Simulation summary

Within r2SCAN+rVV10, PbRuF7 (P-1) is found to have a sizes of spin moments (with spin-orbit coupling, Ru) of 1.59 μB.
CoHgKCl₅ (C2/c, No. 15) was studied in r2SCAN+U+rVV10, where its sizes of spin moments (with spin-orbit coupling, Co) equals 2.58 μB.